[r²SCAN with the gap of HSE06, with independent particles] rhombohedral IrLuO6Sr3 in R-3c, No. 167, gap: HSE06, wavelength: 285, period: 100, width: 30, height: 150: film refractive index at 285 nm = 2.46, k (film, λ = 285 nm) = 0.36
[r²SCAN, from the optical spectrum] monoclinic AlNSc2 in C2/c, No. 15: plasma frequency of the Drude term = 2.25 eV
[DFT (r2SCAN)] L12 AuPd3: rms group velocity of electrons at the Fermi energy = 4.82 10⁵ m/s
[DFT (r2SCAN)] orthorhombic B6Fe5 in Cmmm, No. 65: total magnetic moment per atom = 0.83 μ_B/atom
[hybrid DFT (HSE06)] TeS2 in R-3m: total magnetic moment per atom = 0.00 μ_B/atom
[BSE on r²SCAN] ZrGeO4 in I41/a: O K-edge linear dichroism = 0.96 Mb, Bethe-Salpeter exciton binding energy Eb of the first O 1s absorption peak = -0.7 eV
[HSE06+D3] rhombohedral AlS in R-3m, No. 166: calculated minimum direct energy gap = 3.21 eV, mass density = 2.34 g/cm³, decomposition energy (negative if stable) = 86 meV/atom
[hybrid DFT (HSE06)] tetragonal CN2Zn in I-42d, No. 122: calculated minimum direct energy gap = 5.24 eV, mass density = 3.26 g/cm³, decomposition energy (negative if stable) = -85 meV/atom
[HSE06+D3] orthorhombic PdSe2 in Pbca: total magnetic moment per atom = 0.00 μ_B/atom
[DFT (r2SCAN)] tetragonal Ge3Sn in P-4m2, No. 115: mass density = 5.42 g/cm³, decomposition energy (negative if stable) = 48 meV/atom, cohesive energy Ec = 3.68 eV per atom, density of states at the Fermi level = 0.02 per eV per atom
[r²SCAN+rVV10] BaAu5 in P6/mmm, (20-21) surface: E_vac − EF = 3.60 eV
[r²SCAN+rVV10] tetragonal SSc2Si in I4_1/amd, No. 141: shear modulus of elasticity = 59 GPa, E-modulus = 146 GPa
[r²SCAN, from the optical spectrum] TaRuP in Pnma: plasma frequency of the Drude term = 2.07 eV
[DFT (r2SCAN)] ScAlN2 in Pmc21: mean atomic volume = 12.1 Å3/atom
[DFT (r2SCAN)] orthorhombic GaGd3O in Pnma, No. 62, temperature: 300: four-phonon contribution to the total scattering rate of heat-carrying phonons at 300 K (BTE, r2SCAN) = 4.4 %, κ-weighted median phonon MFP (r2SCAN, BTE, 300 K) = 29.5 nm
[DFT (r2SCAN)] orthorhombic Rh2Sr3 in Cmmm, No. 65: heat of formation = -0.19 eV per atom
[r²SCAN+U] orthorhombic CsF6MgV in Imma, No. 74: heat of formation = -3.46 eV per atom
[DFT (r2SCAN)] Ga2AlN3 in Cmc21, temperature: 300: largest principal value of the r2SCAN BTE lattice thermal conductivity tensor at 300 K = 127.37 W m⁻¹ K⁻¹, direction-averaged phonon thermal conductivity of the isotopically pure crystal at 300 K from the Boltzmann transport equation with r2SCAN = 126.69 W m⁻¹ K⁻¹, four-phonon contribution to the total scattering rate of heat-carrying phonons at 300 K (BTE, r2SCAN) = 2.5 %, κ-weighted median phonon MFP (r2SCAN, BTE, 300 K) = 639.2 nm, κL along a at 300 K (BTE, r2SCAN) = 112.61 W m⁻¹ K⁻¹, κ_lat,b (300 K, BTE, r2SCAN) = 118.51 W m⁻¹ K⁻¹
[Meep, on r²SCAN with the gap of HSE06] orthorhombic B2C2Mg in Pnnm, No. 58: wire-grid polarizer extinction ratio at 248 nm = 28.5 dB, pass-axis transmittance of the wire grid at 248 nm = 45 %
[hybrid DFT (HSE06)] orthorhombic Ba2La2O5 in Cmce, No. 64: calculated minimum direct energy gap = 4.67 eV, mass density = 6.75 g/cm³, decomposition energy (negative if stable) = 54 meV/atom
[r²SCAN, for the best-conducting or the mean polarisation] tetragonal LaMnSi in P4/nmm, No. 129 (remark: above a zero of ε1 at 0.40 eV that is too damped to count): lowest plasmon energy (best-conducting or mean polarization) = 14.04 eV
[r²SCAN+rVV10] cubic BeCd3Te4 in P-43m, No. 215, (310) surface plane (remark: perhaps lowered by a distortion): E_surf = 0.50 J/m²
[r²SCAN+rVV10] triclinic Nb2Se9 in P-1, No. 2: largest principal value of the r2SCAN BTE lattice thermal conductivity tensor at 300 K = 2.91 W m⁻¹ K⁻¹
[hybrid DFT (HSE06)] monoclinic O5Pb3Ti in P2_1, No. 4: calculated minimum direct energy gap = 3.82 eV, calculated energy gap including spin-orbit interaction = 3.44 eV, mass density = 7.33 g/cm³, decomposition energy (negative if stable) = 19 meV/atom
[r²SCAN+rVV10] SbSeI in Pnma, (301) surface: E_surf = 0.22 J/m²
[DFT (r2SCAN)] orthorhombic FeIr2 in Cmmm, No. 65: maximum local moment m_max = 3.20 Bohr magnetons, Js = 0.00 T, modulus of the electron spin polarization P(EF) = 0.00 %, lowest energy among non-FM spin configurations, referenced to FM = -69 meV per magnetic atom
[r²SCAN+rVV10] orthorhombic BiRbTe3Zn in Cmcm, No. 63: total magnetic moment per atom = 0.00 μ_B/atom
[DFT (r2SCAN)] orthorhombic GeSi3Ti2 in Amm2, No. 38, spin-orbit: if heavy: phonon-limited resistivity at 300 K along the most conductive direction (r2SCAN, with any spin-orbit correction) = 14.83 micro-ohm cm, r2SCAN electrical resistivity anisotropy ratio (max/min, including any SOC correction) = 2.66, phonon-limited resistivity at 77 K from the Ziman formula (r2SCAN, including any spin-orbit correction) = 1.34 micro-ohm cm, temperature coefficient of resistivity (TCR) due to electron-phonon scattering at 300 K = 0.422 % per K, electron transport relaxation time τtr at 300 K (Drude model, r2SCAN, incl. any SOC correction) = 26.0 fs, Drude plasma energy at the r2SCAN level, with any correction for the spin-orbit interaction = 3.16 eV
[r²SCAN+rVV10] rhombohedral Dy(HCO2)3 in R3m, No. 160: heat of formation = -1.58 eV per atom
[strained cells' levels (r²SCAN, without spin-orbit coupling)] 3R-Cl2Zr: hole deformation potential = 0.7 eV
[r²SCAN+U with the gap of HSE06, with independent particles] tetragonal CoO4PrSr in I4mm, No. 107: k (film, λ = 193 nm) = 0.55, film refractive index at 193 nm = 2.48
[DFT (r2SCAN)] orthorhombic BFMg2O3 in Pnma, No. 62: static k value = 7.2